Computed values

At the rev-vdW-DF2 level, CHC(C)NH₂(ads) on CoSi₂(110) with Co/Si termination (remark: this method missed its lab check) shows a ΔE_form with CH₄, NH₃ and H₂ gases as the energy reference of 3.78 eV.

At the HSE06 on r2SCAN geometries level, an O atom (neighbours Zn at 1.92 Å (which has 4 O), Zn at 2.02 Å (4 O), Zn at 2.05 Å (3 O), In at 2.23 Å (5 O); 2.67 Å from the defect) at interstitial H (charge -1; as H on metal; nearest metals Zn at 1.7 Å, In at 2.1 Å, In at 3.0 Å, Zn at 3.3 Å and In at 3.9 Å) in amorphous In-Zn oxide (In:Zn = 2:1) (remark: such values missed their lab check; a learned potential made the glass; usually not the lowest form at this charge) shows a ¹⁷O NMR quadrupolar coupling parameter C_Q of -1.40 MHz and an asymmetry parameter η of the electric field gradient tensor of 0.47.

At the ωB97M-V//r2SCAN+rVV10 level, SiMe3(NMe2) adsorbed on Ge(111), with one Cl on each top Ge atom (intact molecule, surface coverage 0.80 nm^-2) (remark: not checked against measurements) shows an E_ad (negative values indicate attraction to the surface) of -0.47 eV.

According to binary-encounter-Bethe (BEB) theory on G0W0 levels//ωB97X-D3(BJ), gaseous CH2Br2 (name: dibromomethane) (remark: not checked against measurements) has a total electron impact ionisation cross-section at 12 eV of 0.605 Å², a total electron impact ionisation cross-section at 15 eV of 2.30 Å², a total electron impact ionisation cross-section at 20 eV of 5.08 Å², a total electron impact ionisation cross-section at 30 eV of 8.58 Å², a total electron impact ionisation cross-section at 50 eV of 11.0 Å² and a total electron impact ionisation cross-section at 70 eV of 11.2 Å².

At the binary-encounter-Bethe (BEB) theory on G0W0 levels//ωB97X-D3(BJ) level, gaseous CrMe2 (name: dimethylchromium) (remark: not checked against measurements) shows a total electron impact ionisation cross-section at 70 eV of 11.8 Å², a total electron impact ionisation cross-section at 100 eV of 11.5 Å², a total electron impact ionisation cross-section at 200 eV of 9.24 Å², a total electron impact ionisation cross-section at 500 eV of 5.55 Å² and a total electron impact ionisation cross-section at 1000 eV of 3.41 Å².

According to HSE06 ΔSCF on r2SCAN+rVV10 geometries, a C atom (bonded to H and 2 O) of intact adsorbed HCOOH on bare (110) face of In₀.₅Ga₀.₅As (surface concentration Γ = 0.69 nm⁻²) (remark: not checked against measurements; the alloy is an ordered stand-in; less sure, as electrons probably drifted into a level that the hole pulls down) has a ΔBE(C 1s) vs. C bonded to H and 2 O in HCOOH(g) of -2.20 eV.

At the r2SCAN on HSE06 geometries level, a substitutional Mo impurity at the Si site (Mo_{Si}) in 3C-carborundum (3C polytype, charge 0, spin 1, about Td symmetry, nucleus: Si with 4 C at 1.87 to 1.89 Å, 3.12 Å from the atom with the most spin, mean of 12 alike) (remark: the isotropic part lacks core polarization) shows a ²⁹Si isotropic hyperfine coupling constant of -26.4 MHz and a ²⁹Si anisotropic HFCC A_aniso (A∥ = A_iso + 2A_aniso) of -1.47 MHz.

According to optB88-vdW//rev-vdW-DF2, the reaction N2O* → NO* + N* on Ru(0001) precovered with 1.9 (MeCp) per nm² (1.59 nm² cell) (remark: the same calculation in rev-vdW-DF2 missed its lab check on clean surfaces' barriers) has a forward activation barrier from the adsorbed reactant of 0.14 eV, a reverse reaction barrier with respect to separately adsorbed products of 2.31 eV and an apparent activation energy relative to the gas-phase reactant of -1.26 eV.

According to r2SCAN+rVV10, the reaction O-Zr(NMe2)3* + H2S → O-Zr(NMe2)2(SH)* + HNMe2 (co-reactant's ligand exchange; following O-H* + Zr(NMe2)4 → O-Zr(NMe2)3* + HNMe2; the grafted Zr is bonded to one O and one OH of the surface) on low-cristobalite SiO₂(101) carrying 4.9 single (Q³) SiOH groups per 100 Å² (periodic cell with a 1.63 nm² cross section) (remark: the starting surface has a lower form) has a saddle-point distance R(H···N) of the bond formed in the reaction of 1.51 Å, a saddle-point distance R(Zr···S) of the bond formed in the reaction of 3.28 Å, a saddle-point distance R(S···H) of the bond broken in the reaction of 1.52 Å, a saddle-point distance R(Zr···N) of the bond broken in the reaction of 2.13 Å and a lower limit of the transition-state imaginary vibrational frequency of 404 1/cm.

At the rev-vdW-DF2 level, an ordered monolayer of the phosphonic acid C11H23O3P (R-PO(OH)2 → RPO3H* + H*, R = undec-10-enyl, H* on a surface anion) on clean rutile SnO₂(110) (Γ = 3.11 molecules nm⁻², 2/cell) (remark: this kind of calculation missed its lab check; sensitive to the slab's thickness; a proton has passed between the heads, so the equation gives their average form) shows a coating thickness t (highest atom of the surface before coating to highest atom of the monolayer, H ignored) of 9.7 Å.

At the one-shot HSE06 on r2SCAN+rVV10 orbitals and geometries level, an isolated slab with 8 metal-atom layers built from bulk P21/c Hf₀.₅Zr₀.₅O₂ in the (110) orientation (alternating planes of hafnium and zirconium, uptake of 1 HF per 38 Å² cell on each face) (remark: not checked against measurements; sensitive to the arrangement of H; the k-mesh can miss a band edge) shows an ionisation energy on the higher-vacuum-level side of 8.42 eV, an ionisation energy I measured to the lower of the slab's two vacuum levels of 8.34 eV, an E_vac − E_CBM at the surface with the higher vacuum level of 2.84 eV, an electron affinity relative to the lower of the film's two vacuum levels of 2.75 eV and a theoretical E_gap (counting any surface states) of 5.6 eV.

According to r2SCAN+rVV10, a free-standing (011) slab of polar orthorhombic (Pca21) ZrO₂ with 8 cation layers (bulk P along [001], 3 surface oxygen per face per 38 Å² cell replaced, each by 2 fluorine atoms) (remark: not checked against measurements) has an average bond length of 2-fold coordinated F at the negative polar surface of 2.16 Å and a mean atoms-in-molecules (AIM) charge per F atom bonded to 2 cations at the negative (P−) polar face of -0.78 e.